DFT results

Compound, Space group, Case, experiment, Functional, Remark, Result
Mo3CrN4, P-6m2, -, -, PBE, -, density of states within about 0.4 eV of the Fermi level 0.548 states/eV per atom
SnSi5C6, Pm, -, -, PBE, -, hole mass (harmonic mean over directions) 0.575 m_e
AuSn2 (001), I4/mmm, 12.9 Å thick, -, rev-vdW-DF2, -, density of states within about 0.2 eV of the Fermi level 0.431 states/eV per atom
Ag2CdTiO4, P-3m1, -, -, PBEsol, -, lattice constant a 3.127 Å; lattice constant c 12.67 Å
copper, -, -, "shear modulus = 44 GPa (fcc), Young's modulus = 120 GPa (293 K, soft), C11 = 168 GPa (fcc, single crystal), C12 = 122 GPa (cubic, single crystal, 298 K, adiabatic), C44 = 75.4 GPa (single crystal, 298 K, adiabatic), Poisson's ratio = 0.35 (annealed)", PET-OMat-S (machine-learned potential), -, shear modulus (Hill average) 48.92 GPa; Young's modulus (Hill average) 131.9 GPa; elastic constant C11 177.9 GPa; elastic constant C12 128.9 GPa; elastic constant C44 77.52 GPa; Poisson's ratio (Hill average) 0.349
TaVN2, P-6, -, -, r²SCAN+rVV10, doubtful, density of states within about 0.4 eV of the Fermi level 0.226 states/eV per atom
lithium gallate, I4_1/amd, -, -, PBEsol, -, formation energy -2.0 eV per atom
Mg4SiGe, P4/mmm, -, -, LDA, -, volume 21 Å³ per atom
La2YLuO6, P3m1, "(11-20) surface, 3.8 Å film", -, MACE-MPA-0+D3(BJ) (machine-learned potential), -, surface energy 1.3 J/m²
CdZn5O6, P3m1, -, -, HSE06, -, calculated widest gap near the Fermi level 1.719 eV; calculated gap between filled and empty levels 1.719 eV
half-Heusler MgCuBi, F-43m, "Ge substituting for Bi, 1 in 8", -, PBE, -, density of states within about 0.4 eV of the Fermi level 0.211 states/eV per atom
BaFe2Se3 (001), Pnma, 4.5 Å thick, -, PBEsol, not the ground state, magnetic moment 1.3 μB per atom
BaPbZrNbO6, I4/mmm, -, -, PBE, doubtful: it includes the strain energy of another functional's geometry, formation energy -2.6 eV per atom
Hg6S3Se2Te, P3m1, "neutral S-on-Se antisite (site 1 of 2), 36-atom cell", -, PBE, -, calculated gap between filled and empty levels 0.000 eV
MgZn2SeTe2 (010), Imm2, 4.3 Å thick, -, PBEsol, -, electron affinity 3.6 eV
α-hafnium (10-10), -, 11.0 Å thick, -, PBEsol, -, density of states within about 0.2 eV of the Fermi level 1.258 states/eV per atom